Simulation summary

compound; symmetry; case; method; remark; result
monoclinic PbSi5N8; No. 6; -; LDA; doubtful; hole effective mass (harmonic mean over directions) 2.012 m₀
monoclinic Al6AsP2Sb3; No. 8; -; PBE; -; hole effective mass (harmonic mean over directions) 0.212 m₀
orthorhombic ordered Sn0.5Si0.5O2; No. 65; under +4.5% shear between [001] and [010]; LDA; -; "hole effective mass (harmonic mean over directions) 1.324 m₀; strain energy 5.207 meV per atom; shear component of the stress tensor 3.836 GPa"
α-Si3N4; P31c; -1% biaxial strain in the (11-20) plane; PBEsol; doubtful; hole effective mass (harmonic mean over directions) 1.328 m₀